Simulation summary

GGA-PBEsol predicts that Mg₂ZrSnO₆ (Fm3̄m) (remark: doubtful) has a direction-averaged hole mass m_h (harmonic mean) of 1.497 m_e.